DFT results

We ran r²SCAN on ZrTa8Nb2 (0 0 1) (C2/m, No. 12) (7.1 Å film) and found that its density of states N(E) averaged over approximately EF ± 0.2 eV is 1.073 states/eV per atom.

When YGa3Al2 (10-10) (P-3m1, No. 164) (3.9 Å film) is calculated with PBEsol (remark: doubtful), the density of states N(E) averaged over approximately EF ± 0.2 eV is 0.408 states/eV per atom.

We ran r2SCAN+rVV10 on the (1 0 0) facet of NiBi (nickel bismuthide) (Cmcm, No. 63) (5.5 Å film) (remark: doubtful) and found that its density of states N(E) averaged over approximately EF ± 0.2 eV is 0.484 states/eV per atom.

We ran LDA on Nb4N5 (1 1 0) (I4/m, No. 87) (19.3 Å film) and found that its density of states N(E) averaged over approximately EF ± 0.2 eV is 0.222 states/eV per atom.

We ran WC on the (001) surface of Y3Se2S2 (C2/m) (20.4 Å film) and found that its density of states N(E) averaged over approximately EF ± 0.2 eV is 0.275 states/eV per atom.

When a (010) film of Mg5Rh6Bi (about 13 Å thick ({110} on the underlying cubic axes)) is calculated with HSEsol, the density of states N(E) averaged over approximately EF ± 0.2 eV is 0.304 states/eV per atom.

We ran optB86b-vdW on CrMnAl2 (1 1 0) (P4mm, No. 99) (8.2 Å film) and found that its density of states N(E) averaged over approximately EF ± 0.2 eV is 0.557 states/eV per atom.

We ran LDA on Zr2CoNi (0 1 0) (P2_1/m, No. 11) (4.0 Å film) and found that its density of states N(E) averaged over approximately EF ± 0.2 eV is 1.094 states/eV per atom.

When CoNi3Al3 (1 1 0) (Imm2, No. 44) (10.5 Å film) is calculated with BLYP, the density of states N(E) averaged over approximately EF ± 0.2 eV is 0.880 states/eV per atom, the spin polarization near the Fermi level is -44.83 % and the highest spin moment of any atom is 1.173 μB.

When USi2 (I41/amd) is calculated with HSE06, the density of states N(E) averaged over approximately EF ± 0.2 eV is 0.660 states/eV per atom.

When Hf3Rh2PdAl3 (P-62m, No. 189) is calculated with r²SCAN, the density of states N(E) averaged over approximately EF ± 0.2 eV is 0.430 states/eV per atom.

We ran MS-B86bl on ZrAgAl (11-20) (P-6m2, No. 187) (11.2 Å film) and found that its density of states N(E) averaged over approximately EF ± 0.2 eV is 0.834 states/eV per atom.

We ran PBEsol on SrCa2Mg2Ga2 (11-20) (R-3m, No. 166) (4.8 Å film) and found that its density of states N(E) averaged over approximately EF ± 0.2 eV is 0.890 states/eV per atom.

We ran PBEsol on VMo4GeSi2 (1 0 1) (I4/mcm, No. 140) (10.8 Å film) and found that its density of states N(E) averaged over approximately EF ± 0.2 eV is 0.820 states/eV per atom.

When a (11-20) thin film of WTi2VC4 (about 8 Å thick, with Nb for the outermost Ti) is calculated with PBEsol, the density of states N(E) averaged over approximately EF ± 0.2 eV is 0.506 states/eV per atom.

When CoPtCu4 (P-3m1, No. 164) is calculated with HSE06, the density of states N(E) averaged over approximately EF ± 0.2 eV is 0.296 states/eV per atom, the spin polarization near the Fermi level is -19.36 % and the highest spin moment of any atom is 2.150 μB.